MgZnPb4Sn4Te10 (Pm) was studied in HSE06 (remark: doubtful: it includes the strain energy of another functional's geometry), where its enthalpy of mixing ΔH_mix from the R3m end members MgPb2Sn2Te5 and ZnPb2Sn2Te5 equals 21.16 meV atom⁻¹.